Within EAM (force field), Ni3W4 (P6/mmm) is found to have a bulk elastic modulus of 210 GPa. Within PET-OMat-S (machine-learned potential), CoHf6Te2 (P-62m) is found to have a bulk elastic modulus of 114 GPa. Within MACE-MPA-0 (machine-learned potential), Ag2Nb (P6/mmm) is found to have a bulk elastic modulus of 100 GPa. Mn5WHf4 (P4/mmm) was studied in DFT-r2SCAN (remark: doubtful: the cells may be in different spin or electronic states, so their differences needn't come from the stated change), where its bulk elastic modulus equals 148 GPa.